DFT results

With r²SCAN+rVV10 shifted to the HSE06 gap, we obtain for scheelite-type NH4ReO4 in I4_1/a an onset of direct absorption at 1 per μm of 5.82 eV, a calculated onset above band gap of 0.09 eV, an onset of direct absorption at 10 per μm of 5.93 eV, a direct absorption at 589 nm of 0.00 per μm and an efficiency of an ideal solar cell 0.5 μm thick by direct absorption of 0.0 %.

With r²SCAN shifted to the HSE06 gap + spin-orbit coupling, we obtain for orthorhombic Fr4I3Cl in Cmmm an onset of direct absorption at 1 per μm of 4.31 eV, a calculated onset above band gap of 0.08 eV, an onset of direct absorption at 10 per μm of 5.24 eV, a direct absorption at 589 nm of 0.00 per μm and an efficiency of an ideal solar cell 0.5 μm thick by direct absorption of 0.0 %.

With r²SCAN shifted to the HSE06 gap, we obtain for tetragonal CdAgYF6 in P4_2nm an onset of direct absorption at 1 per μm of 4.99 eV, a calculated onset above band gap of 0.85 eV, an onset of direct absorption at 10 per μm of 7.73 eV, a direct absorption at 589 nm of 0.00 per μm and an efficiency of an ideal solar cell 0.5 μm thick by direct absorption of 0.0 %.

Calculations on orthorhombic LuK3Si3O9 in Pmn2_1 with r²SCAN shifted to the HSE06 gap yield an onset of direct absorption at 1 per μm of 5.74 eV, a calculated onset above band gap of 0.21 eV, an onset of direct absorption at 10 per μm of 7.84 eV, a direct absorption at 589 nm of 0.00 per μm and an efficiency of an ideal solar cell 0.5 μm thick by direct absorption of 0.0 %.